SevenNet-0 (machine-learned potential) run on PdNiInSn (space group P4mm) (remark: without LO-TO splitting) finished: highest zone-center phonon = 192 cm⁻¹
HSE run on Pb5S2Se2Te (space group C2/m), -1.5% uniaxial strain parallel to [010] finished: volume = 29 Å³ per atom
HSE run on Rb2LaInO4 (space group P2/m), lattice parameters set to Rb2LaYO4 values finished: calculated band gap = 3.2 eV
MACE-MPA-0 (machine-learned potential) run on Li2TaNbO6 (space group Imm2) (remark: without LO-TO splitting) finished: highest zone-center phonon = 910 cm⁻¹